DFT results

crystal  symmetry  functional  magnetic moment [Bohr magnetons per atom]
RhCu  P6̄m2  PBE+SOC  0.00